First-principles data

Compound	System	Functional	Remark	Result
non-crystalline La2Hf2O7	reaction Hf-O + NH3 → Hf-NH2 + H-O of one molecule with one Hf-O bond, at a representative 2.02 Å Hf–O bond, with the attacked Hf coordinated by 6 O, and the leaving O by 2 Hf and 1 La at 104° and 138° to that bond	transition-state theory on r2SCAN+rVV10	not checked against measurements; a learned potential made the glass; other bonds change too; the search is unsure in glasses with a metal; the attacked bond doesn't fully break; no tunnelling or back reaction	common logarithm of the rate per bond in s⁻¹ at sorption equilibrium with 1 bar of gas at 400 °C -11.9; common logarithm of the rate per bond in s⁻¹ at sorption equilibrium with 1 bar of gas at 900 °C -4.8
non-crystalline MgSiO3	reaction Mg-O + NH3 → Mg-NH2 + H-O of one molecule with one Mg-O bond, single typical site, bond length 2.09 Å, first shell of target Mg: 5 O, of leaving O: 1 Si and 3 Mg, angles to the bond at O: 91°, 95°, 104°	transition-state theory on r2SCAN+rVV10	not checked against measurements; a learned potential made the glass; other bonds change too; the search is unsure in glasses with a metal; rough, as the saddle's unstable mode wasn't resolved; a higher saddle may lie on the way; no tunnelling or back reaction	common logarithm of the rate per bond in s⁻¹ at sorption equilibrium with 1 bar of gas at 400 °C -14.6; common logarithm of the rate per bond in s⁻¹ at sorption equilibrium with 1 bar of gas at 900 °C -6.5
non-crystalline Zr2Al2O7	reaction Zr-O + NH3 → Zr-NH2 + H-O of one molecule with one Zr-O bond, one typical site: 2.17 Å bond, attacked Zr with 8 O neighbors, leaving O with 1 Al and 2 Zr neighbors, angles to the bond 97° and 112°	transition-state theory on r2SCAN+rVV10	not checked against measurements; a learned potential made the glass; other bonds change too; the search is unsure in glasses with a metal; the attacked bond doesn't fully break; no tunnelling or back reaction	common logarithm of the rate per bond in s⁻¹ at sorption equilibrium with 1 bar of gas at 400 °C -23.7; common logarithm of the rate per bond in s⁻¹ at sorption equilibrium with 1 bar of gas at 900 °C -11.6
non-crystalline SnO2	reaction Sn-O + NH3 → Sn-NH2 + H-O of one molecule with one Sn-O bond, representative scissile bond of 2.07 Å, attacked Sn center 5-fold coordinated by O, departing O 3-fold by Sn, angled 113° and 128° from that bond	transition-state theory on r2SCAN+rVV10	not checked against measurements; a learned potential made the glass; other bonds change too; may be several orders of magnitude too high; the search is unsure in glasses with a metal; the attacked bond doesn't fully break; includes a lasting rearrangement of the glass; no tunnelling or back reaction	common logarithm of the rate per bond in s⁻¹ at sorption equilibrium with 1 bar of gas at 25 °C -46.5